Calculated properties

Within rev-vdW-DF2, the OH adsorbate on molybdenum (321) with ethylbenzene preadsorbed at an areal density of 1.2 nm⁻² (1.67 nm² cell, PhEt: ethylbenzene) (remark: this method missed its lab check on clean surfaces; the clean surface's cell may differ in width) is found to have a shift in adsorption energy vs. the clean surface (positive if weaker) of 0.03 eV.